First-principles data

At the r²SCAN+rVV10 level, a C atom (in C5CrO5; bonded to Cr, and to 2 Ni and 2 Al of the surface) of reacted Cr(CO)6 (split into C5CrO5 (on Al and Ni) and CO (on Ni)) on bare NiAl(110) surface (at a coverage of 1.08/nm²) (remark: other products may be lower) shows a bond length C-Cr of 2.12 Å, a bond length C-Ni (to the surface) of 1.86 Å, a shortest bond length C-Al (to the surface) of 2.06 Å, a longest bond length C-Al (to the surface) of 2.09 Å and a height above the adsorbate-free surface's top heavy atom of 0.6 Å.